Simulation summary

harmonic transition-state theory on optB88-vdW//rev-vdW-DF2 gives SiH4* → SiH3* + H* on acac-precovered Mo(321) (1.8 acac/nm²) (1.67 nm² cell, acac: acetylacetonate) (remark: the same calculation in rev-vdW-DF2 missed its lab check on clean surfaces' barriers; an adsorbed state may be short-lived; it may split as it lands; the layer has a lower arrangement that the search missed) a log10(k1/s⁻¹), forward step, T = 200 °C of 12.8, a log10(k1/s⁻¹), forward step, T = 300 °C of 12.8 and a log10(k1/s⁻¹), forward step, T = 400 °C of 12.8. harmonic transition-state theory on rev-vdW-DF2 predicts that the reaction HCOOH* → HCO* + OH* on Ru(0001) precovered with 0.6 cymene per nm² (1.59 nm² cell, cymene: p-cymene) (remark: this method missed its lab check on clean surfaces' barriers) has a log10(k1/s⁻¹), forward step, T = 200 °C of 9.5, a log10(k1/s⁻¹), forward step, T = 300 °C of 10.0 and a log10(k1/s⁻¹), forward step, T = 400 °C of 10.3. r²SCAN predicts that a vacancy–lithium defect pair (Vac(O)–Li(Ga)) in monoclinic gallium(III) oxide (on the Ga site with 4 O neighbours at a mean 1.84 Å and the O site with 3 Ga neighbours at a mean 1.91 Å, net spin 1 μB at charge +1 and 0 μB at charge 0) (remark: such barriers missed their lab check, and real ones can be far lower) has a ΔEb for electron capture, q = +1 (classical, from potential energy curves along the configuration coordinate) of 0.45 eV. r²SCAN gives Cd(i) migration in tantalum carbide in No. 225 a QTAIM (Bader) net atomic charge of Cd at the saddle point of 0.39 e, a magnetic moment of Cd at the transition state of 0 μ_B, a relaxation volume at the saddle point of 28.8 Å3, a closest Cd-C contact in the saddle-point configuration of 1.97 Å and a closest Cd-Ta contact in the saddle-point configuration of 2.32 Å.